Computed values

Q: What does PBEsol with the coupling to phonons give for BaRhPbBi (Cmcm)?
A: The Sommerfeld coefficient is 7.21 mJ/(mol K²).

Task: estimate the PBEsol with the coupling to phonons result for ScTiN₂ (I4₁/amd).
Answer: Sommerfeld coefficient 4.61 mJ/(mol K²)

Q: What does PBEsol with the coupling to phonons give for InPb (R-3m)?
A: The Sommerfeld coefficient is 4.66 mJ/(mol K²).

Q: What does PBEsol with the coupling to phonons give for Hf2S (P63/mmc)?
A: The Sommerfeld coefficient is 3.99 mJ/(mol K²).

Q: What does PBEsol with the coupling to phonons give for IrAl₃ (Pm3̄n)?
A: The Sommerfeld coefficient is 2.21 mJ/(mol K²).

Q: What does PBEsol with the coupling to phonons give for LuTi3H8 (Pm-3m)?
A: The Sommerfeld coefficient is 16.56 mJ/(mol K²).

Q: What does PBEsol with the coupling to phonons give for NaTl-type LiCd (Fd3̄m)?
A: The Sommerfeld coefficient is 2.15 mJ/(mol K²).

Task: estimate the PBEsol with the coupling to phonons result for LaThBeSi3 (Imm2).
Answer: Sommerfeld coefficient 6.02 mJ/(mol K²)

Task: estimate the PBEsol with the coupling to phonons result for LiHg2 (P6/mmm).
Answer: Sommerfeld coefficient 5.75 mJ/(mol K²)

Task: estimate the PBEsol with the coupling to phonons result for beta-PdH.
Answer: Sommerfeld coefficient 3.06 mJ/(mol K²)

Task: estimate the PBEsol with the coupling to phonons result for LaZn₂ (Imma).
Answer: Sommerfeld coefficient 11.28 mJ/(mol K²)

Q: What does PBEsol with the coupling to phonons give for Ra2Pt (P63mc)?
A: The Sommerfeld coefficient is 3.09 mJ/(mol K²).

Q: What does PBEsol with the coupling to phonons give for Hf₂BBi (P6₃/mmc)?
A: The Sommerfeld coefficient is 6.08 mJ/(mol K²).

Task: estimate the PBEsol with the coupling to phonons result for SrAu₂Ge₂ (I4/mmm).
Answer: Sommerfeld coefficient 6.30 mJ/(mol K²)

Task: estimate the PBEsol with the coupling to phonons result for YRhSn (P6̄2m).
Answer: Sommerfeld coefficient 6.55 mJ/(mol K²)

Q: What does PBEsol with the coupling to phonons give for Ti₂RuIr (Fm3̄m)?
A: The Sommerfeld coefficient is 24.33 mJ/(mol K²).

Task: estimate the PBEsol with the coupling to phonons result for Ti2MoIr (Fm-3m).
Answer: Sommerfeld coefficient 14.81 mJ/(mol K²)

Q: What does PBEsol with the coupling to phonons give for Hf₆RuPb₂ (P6̄2m)?
A: The Sommerfeld coefficient is 29.77 mJ/(mol K²).

Task: estimate the PBEsol with the coupling to phonons result for LiZnSi (F4̄3m).
Answer: Sommerfeld coefficient 3.90 mJ/(mol K²)

Task: estimate the PBEsol with the coupling to phonons result for NaLi2P2 (I4/mmm).
Answer: Sommerfeld coefficient 4.11 mJ/(mol K²)

Task: estimate the PBEsol with the coupling to phonons result for Lu₃ScPb₂Te₂ (P3m1).
Answer: Sommerfeld coefficient 5.60 mJ/(mol K²)

Q: What does PBEsol with the coupling to phonons give for BaZn (Pm-3m)?
A: The Sommerfeld coefficient is 5.08 mJ/(mol K²).

Task: estimate the PBEsol with the coupling to phonons result for NaBa (Pm3̄m).
Answer: Sommerfeld coefficient 8.61 mJ/(mol K²)

Q: What does PBEsol with the coupling to phonons give for SrAcTl₂ (Fm3̄m)?
A: The Sommerfeld coefficient is 14.10 mJ/(mol K²).

Task: estimate the PBEsol with the coupling to phonons result for B2 LuZn (Pm-3m).
Answer: Sommerfeld coefficient 5.68 mJ/(mol K²)

Q: What does PBEsol with the coupling to phonons give for NaLaCu2Sb2 (P-6m2)?
A: The Sommerfeld coefficient is 4.77 mJ/(mol K²).

Task: estimate the PBEsol with the coupling to phonons result for CaSn₃ (Pm3̄m).
Answer: Sommerfeld coefficient 3.45 mJ/(mol K²)

Task: estimate the PBEsol with the coupling to phonons result for Ti₃TlC (Pm3̄m).
Answer: Sommerfeld coefficient 12.37 mJ/(mol K²)

Task: estimate the PBEsol with the coupling to phonons result for ZrNb₂ (I4/mmm).
Answer: Sommerfeld coefficient 25.68 mJ/(mol K²)

Task: estimate the PBEsol with the coupling to phonons result for La₃Th (Pm3̄m).
Answer: Sommerfeld coefficient 60.92 mJ/(mol K²)

Task: estimate the PBEsol with the coupling to phonons result for WH (P63/mmc).
Answer: Sommerfeld coefficient 1.95 mJ/(mol K²)

Q: What does PBEsol with the coupling to phonons give for Zr2RuCu (Fm-3m)?
A: The Sommerfeld coefficient is 12.17 mJ/(mol K²).